Calculated properties

* gaseous OBr2⁻, doublet, anion of: oxygen dibromide: ωB97X-D3(BJ) length of the shortest bond between central O and ligand Br 1.783 angstrom, longest O–Br distance from the central atom to a ligand 2.434 angstrom, bromine–oxygen–bromine angle 110 °